Simulation summary

## perovskite SrTiO3 with 4 Sr replaced by Ca in a supercell of 8 formula units, one quasi-random cell, (001) film at -3% biaxial strain, space group P42mc
r²SCAN+rVV10 results
remark: not checked against measurements; for one orientation of the dopants
average bond length dav of Sr: 2.647 Å
min. Sr bond length: 2.443 Å
ECoN(Sr): 9.8
maximum strontium offset with respect to its site in the ideal structure: 0.25 Å
average bond length dav of Ca: 2.502 Å
min. Ca bond length: 2.320 Å

## perovskite SrTiO3 with 1 Ti for Sr and 1 Sr vacancy in 8 formula units, lowest arrangement found, stress-free, space group P1
r²SCAN+rVV10 results
remark: not checked against measurements; functionals give different space groups
average bond length dav of Sr: 2.663 Å
min. Sr bond length: 2.422 Å
ECoN(Sr): 9.9
maximum strontium offset with respect to its site in the ideal structure: 0.42 Å
average bond length dav of Ti: 1.929 Å
min. Ti bond length: 1.779 Å

## rocksalt SrO/BaO (001) superlattice, layers alternately 2 and 1 cation planes thick, unstressed cell, SG I4/mmm
r²SCAN+rVV10 results
remark: not checked against measurements
average bond length dav of Sr: 2.618 Å
min. Sr bond length: 2.494 Å
ECoN(Sr): 5.9
maximum strontium offset with respect to its site in the ideal structure: 0.05 Å
average bond length dav of Ba: 2.671 Å
min. Ba bond length: 2.645 Å

## perovskite cell of 4 SrTiO3 units with co-substitution of 1 Sr by La and 1 Ti by Al, most stable candidate in the search, 0% biaxially strained (111) layer with P1 symmetry
r²SCAN+rVV10 results
remark: not checked against measurements; for one orientation of the dopants
average bond length dav of Sr: 2.712 Å
min. Sr bond length: 2.595 Å
ECoN(Sr): 11.3
maximum strontium offset with respect to its site in the ideal structure: 0.08 Å
average bond length dav of La: 2.668 Å
min. La bond length: 2.549 Å